Simulation summary

monoclinic HfO₂, copper atom occupying a hafnium lattice site, in the q = -3 charge state / r²SCAN / Bader charge of one O atom 2.0 Å from the defect center (lower value of the 2 types at that distance) -1.32 e / q_Bader(O) at 2.0 Å from the defect centre (mean of 2 atoms, higher-valued of 2 distinct sets there) -1.25 e / Q_O (Bader, single atom at r = 2.5 Å from the defect centre) -1.33 e / Q_O (Bader, single atom at r = 2.8 Å from the defect centre) -1.24 e / Q_O (Bader, single atom at r = 2.9 Å from the defect centre) -1.30 e / Q_Hf (Bader, single atom at r = 3.0 Å from the defect centre) 2.63 e
alpha-quartz SiO₂ (P3₂21), tin atom occupying a silicon lattice site neighboring a boron atom occupying a silicon lattice site, in the q = -1 charge state / r²SCAN / Q_O (Bader, single atom at r = 4.2 Å from the defect centre) -1.62 e / Q_Si (Bader, single atom at r = 4.6 Å from the defect centre) 3.22 e